First-principles data

HSE06 with r2SCAN's spin-orbit shift predicts that HfS2 on PdS2 has a calculated band gap E_g of PdS2 of 2.21 eV and a calculated band gap E_g of HfS2 of 2.01 eV.
r2SCAN+rVV10 with HSE06 band edges gives the CdSnP2 (101) [I-42d]/Cu2O (110) [Pn-3m] interface, coincidence cell 2 a VBM of CdSnP2 relative to Cu2O of 0.516 eV and a CBM of CdSnP2 relative to Cu2O of -0.237 eV.
r2SCAN+rVV10 with HSE06 band edges predicts that P6322 BaAl2O4(0001) on Pnma BaCO3(100) has a VBM of BaAl2O4 relative to BaCO3 of -0.00280 eV and a CBM of BaAl2O4 relative to BaCO3 of -0.633 eV.
r2SCAN+rVV10 with HSE06 band edges gives the TiS3 (001) [P21/m]/BiVO4 (010) [C2/c] interface a VBM of TiS3 relative to BiVO4 of 1.82 eV and a CBM of TiS3 relative to BiVO4 of -0.236 eV.
r2SCAN+rVV10 gives the Pt (111) [Fm-3m]/CeO2 (111) [Fm-3m] interface, coincidence cell 3 (remark: this method failed a lab check: work of separation) a work of separation W_sep of 1.59 J m⁻².
r2SCAN+rVV10 gives the SrS (100) [Fm-3m]/XeF3 (11-1) [P21/c] interface a work of separation W_sep of 2.19 J m⁻², a shortest interatomic distance across the interface of 2.20 Å and an interface dipole Δ of -3.11 eV.
r2SCAN+rVV10 predicts that Im-3m Ta(110) on I-42d CuGaSe2(101) has a shortest interatomic distance across the interface of 2.52 Å and an interface dipole Δ of 0.192 eV.
r2SCAN+rVV10 with HSE06 band edges gives 1L-WSeS/1L-WSe2 a CBM of WSeS relative to WSe2 of -0.460 eV.
r2SCAN+rVV10 predicts that the Ga (100) [Cmce]/KCl (100) [Fm-3m] interface (remark: this method failed a lab check: work of separation) has a work of separation W_sep of 0.262 J m⁻².
r2SCAN+rVV10 with HSE06 band edges gives the NaTlO2 (10-11) [R-3m]/Si (111) [Fd-3m] interface, coincidence cell 2 a VBM of NaTlO2 relative to Si of -1.77 eV and a CBM of NaTlO2 relative to Si of -1.06 eV.
r2SCAN+rVV10 gives the ZnSiO3 (110) [C2/c]/ZnO (10-10) [P63mc] interface a work of separation W_sep of 1.22 J m⁻², a shortest interatomic distance across the interface of 1.91 Å and an interface dipole Δ of 0.559 eV.
r2SCAN+rVV10 gives the Lu (10-10) [P63/mmc]/MoGe2 (101) [Pnma] interface a work of separation W_sep of 3.55 J m⁻², a shortest interatomic distance across the interface of 2.76 Å and a junction contact potential of -1.16 eV.